First-principles data

HfO2 + 6.25 at.% Sc + 3.12 at.% W (cation basis), orthorhombic Pbca, antipolar, zero stress, one Hf29Sc2WO64 special quasirandom structure (SQS) by r2SCAN+rVV10 => ECN of O 3.4, mean bond length at O sites 2.123 Å
Ga-Zn-O in the amorphous phase (Ga:Zn at. ratio 1:1), O atom (neighbours Ga at 1.86 Å (which has 4 O), Ga at 1.89 Å (4 O), Ga at 1.89 Å (4 O)), quenched structure 6, no defects, broadening of 1 eV, energy axis shifted so the ZnO peak matches experiment by r2SCAN with half a core hole (remark: such values missed their lab check; a learned potential made the glass) => O K-edge onset energy (σ = 0.25 Mb) 533.22 eV, center of mass of the O K-edge XAS spectrum between 528 and 548 eV 539.41 eV, energy position of peak 1 of 2 in the O K-edge X-ray absorption near-edge structure 535.6 eV, O K-edge absorption peak energy (2nd of 2 peaks) 538.1 eV
pristine Al(111), C atom (in C5H5Co; bonded to H, 2 C and Co; one of 5 alike) of the adsorbed product of the step Co(C5H5)(CO)* → Co(C5H5)* + CO* (earlier: CoCp(CO)2 dissociates at its bond to CO), at a coverage of 0.91/nm² by RPBE ΔSCF on r2SCAN+rVV10 geometries (remark: its lab check passed, but had no case like this; the product may have lower forms) => EB(C 1s) (EF = 0, calibrated to one experimental line) 284.51 eV
bilayer of α-In2Se3-type Al2Se3 (fourfold side down) on α-In2Se3-type Al2Se3 (fourfold side up) in AcBbA CbBaC stacking, anion positions in capital letters, lowest atomic plane first by HSE06 on r2SCAN+rVV10 geometries (remark: not checked against measurements) => calculated bandgap energy 2.30 eV
amorphous In-Ga-Zn oxide (In:Ga:Zn = 2:1:3), O atom (bonded to 2 In and 2 Zn; 3.00 Å from the defect) at an O vacancy holding one H (charge -1; as H on metal; the missing O was bonded to 1 In, 1 Ga and 1 Zn; nearest metals Zn at 1.7 Å, Ga at 1.7 Å, In at 2.3 Å, In at 2.8 Å and Zn at 3.2 Å) by HSE06 on r2SCAN geometries (remark: such values missed their lab check; a learned potential made the glass; it may ionize in a larger cell; metals trap two of the electrons, and in HSE06 such forms are almost never as stable as charge +1) => C_Q(¹⁷O) -3.30 MHz
aqueous cleavage of the Ge-O bond of GeH(GeH3)2-OH (a cluster model of germanium) by water, neat H₂O, associative path, 3 added explicit H₂O by r2SCAN-D4/SMD//B3LYP-D4 (remark: this method missed its lab check; the change with temperature is unreliable) => log₁₀(k_TST/s⁻¹) per bond (pure H₂O, 80 °C) -2.0, log₁₀(k_TST/s⁻¹) per bond (pure H₂O, 160 °C) -0.7
parallel WSi2N4 bilayer sliding from AbBcBbA BcCaCcB to AbBcBbA CaAbAaC stacking, out-of-plane pressure of 1 GPa, stacking labeled bottom to top, anions in uppercase by rev-vdW-DF2 (remark: not checked against measurements; this method probably binds layers somewhat too strongly) => E_barrier for interlayer sliding 15.29 meV per unit cell, interlayer sliding barrier per unit area 2.086 meV/Å²
(Sr, Mo) co-doped monoclinic HfO2 (P21/c) with 3.12% Sr and 3.12% Mo on the cation sites, zero stress, one Hf30SrMoO64 special quasirandom structure (SQS) by HSE06 hybrid DFT (remark: not checked against measurements) => calculated bandgap energy (counting any defect levels) 3.04 eV
ceria (CeO2) (Fm-3m), Sc on Ce's site, net spin 2 μB at charge +1 and 1 μB at charge 0 by HSE06 + one-dimensional multiphonon theory (remark: the same atoms are lower as another defect; the carrier changes its orbital on the way; from an extrapolated curve; other routes probably dominate; such values missed their lab check badly, and real capture can be far faster) => direct multiphonon-emission cross section for conduction-band electron capture at 300 K, q = +1 2.3e-20 cm², direct multiphonon-emission cross section for conduction-band electron capture at 150 K, q = +1 1.9e-21 cm², direct multiphonon-emission cross section for conduction-band electron capture at 450 K, q = +1 1.7e-19 cm², direct multiphonon rate coefficient for electron capture at T = 300 K into the defect with initial charge q = +1 1.3e-13 cm³/s, local Arrhenius activation energy of the electron-capture cross-section σn at about 300 K, trap charge +1 before capture 0.12 eV
RhSi (Pnma), C trapped at a vacancy of Si, C next to 5 Rh by r2SCAN meta-GGA => minimum C-Rh distance 2.13 Å, C offset from the closest perfect-lattice Si position (a vacancy) 0.43 Å
first intermediate along the water-hydrolysis pathway of the Si-O bond of Si(OH)F2-OSiH3 (SiO2 cluster) in aqueous solution, 6 further explicit waters, in pure water, associative path; at this point: adduct by ωB97M-V/SMD//B3LYP-D4 => WBI of the Si–O bond to the leaving group 0.69, partial charge on the central Si from IAO population analysis 1.97 e, intrinsic atomic orbital (IAO) charge of the departing oxygen -1.03 e
monoclinic HfO2, C_O-Nb_Hf complex, charge +2, spin 1/2, on the O site with 3 Hf at a mean 2.08 Å, about C1 symmetry, nucleus: Hf with 7 O at 2.04 to 2.29 Å, 3.06 Å from the atom with the most spin by HSE06 hybrid DFT (remark: hardly checked against measurements for such a metal; the isotropic part lacks core polarization) => Hf-177 isotropic HFCC 15.9 MHz, dipolar ¹⁷⁷Hf hyperfine coupling constant T (A∥ = a_iso + 2T) 1.08 MHz